Computed values

Ag2PtMg3 (P4/mmm) | DFT (r2SCAN) | density: 7.828 g/cm³ | mean distance to the closest neighbouring atom: 2.790 Å | unit-cell parameter a: 3.216 Å | lattice parameter c: 9.920 Å | average distance from the Pt site to its 8 nearest neighbors: 2.723 Å
TiW2AlC2 (P63/mmc) | SevenNet-l3i5 (machine-learned potential) | K0: 213 GPa
MnSr3N3 (P6_3/m), under biaxial strain of +0.5% in the (0001) plane | DFT (PBEsol) (remark: doubtful) | spin polarization near the Fermi level: 54.43 %
TiAlO3 (Pnma) | PBEsol+DMFT | largest screened d-shell local moment in the paramagnetic phase: 0.970 μ_B | max. instantaneous d moment: 1.320 μ_B
C2HgN2Te2 (C2/m) | r²SCAN+D4 | hole conductivity effective mass (directional harmonic mean): 0.847 mₑ
ZnMg4S5 (R3m) | DFT (PBEsol) | hole conductivity effective mass (directional harmonic mean): 0.623 mₑ | Voigt–Reuss–Hill shear modulus: 20.09 GPa | Hill Young's modulus EH: 54.35 GPa | elastic constant C11: 95.44 GPa | elastic constant C12: 47.03 GPa
SnWTe4 (Cm) | hybrid DFT (HSE06) (remark: doubtful: it includes the strain energy of another functional's geometry) | formation energy from the elements: 0.08 eV atom⁻¹
RuCu (Pm-3m) | RPA@PBEsol (remark: doubtful: it includes the strain energy of another functional's geometry) | formation energy from the elements: 0.43 eV atom⁻¹
Ni2PdRhGe2 (P4mm) | OFR2 | theoretical Eg: 0.00 eV
AuRuMn2Sb2 (P-4m2) | DFT (r2SCAN) | net magnetic moment μ: 1.29 μB/atom
Pt3S3TeSe2 (Cm) | DFT (PBEsol) | volume: 20.2 Å^3/atom
Sn3GeO8 (Pmmm), under biaxial strain of +0.5% in the (010) plane | rigid-ion Morse (force field) | volume: 11.4 Å^3/atom